DFT results

Formula & Symmetry & Case & Functional & Result \\
\hline
rhombohedral YScO$_3$ (yttrium scandate) & R$\bar{3}$ & (0001)-oriented surface, top layer Sc, then 3 O, from the bulk band edges & r2SCAN & electron affinity -0.8 eV \\
orthorhombic Rb$_5$GeP$_3$ & Pnma & (001)-oriented surface, top layer Rb, then P & r2SCAN+rVV10 & tensile surface stress averaged over directions 0.4 N/m \\
silver permanganate & P2$_{1}$/c & praseodymium at the silver position, in equilibrium with the host's decomposition products & r2SCAN with HSE06 band edges & formation energy with Fermi level at valence band top (charge +2) -0.92 eV; formation energy with Fermi level at valence band top (charge 0) 1.19 eV \\
Heusler Ni$_2$ZrAl & - & (100)-oriented surface, top layer half a plane of Ni, then ZrAl & r2SCAN & surface energy 2.3 J/m² \\
triclinic BaSb$_2$F$_{12}$ (barium hexafluoroantimonate) & P$\bar{1}$ & Y$_{\mathrm{Ba}}$ center & r2SCAN+rVV10 with HSE06 band edges & unpaired electrons (charge +1) 0.00; unpaired electrons (charge 0) 1; unpaired electrons (charge -1) 0.00 \\
SrCaCo(PO4)2 & P-1 & (01-1) surface, ending in 2 O over O & r2SCAN+U & outer atoms move out from slab middle (O) -0.08 Å \\
tetragonal MgV$_2$O$_4$ & I4$_1$/a & (110)-oriented surface, top layer half a plane of Mg, then V$_2$O$_4$, pattern: 1 of 2 that end so & r2SCAN+U & filled surface states above valence top 0.19 eV; tensile surface stress averaged over directions 0.9 N/m \\
baddeleyite-type hafnia & - & Mg$_{\mathrm{Hf}}$-In$_{\mathrm{Hf}}$ associate & HSE06 & binding energy (positive if they attract) (In_Hf(-1) + Mg_Hf(0) → In_Hf–Mg_Hf(-1)) 0.52 eV; binding energy (positive if they attract) (In_Hf(-1) + Mg_Hf(-2) → In_Hf–Mg_Hf(-3)) -0.33 eV \\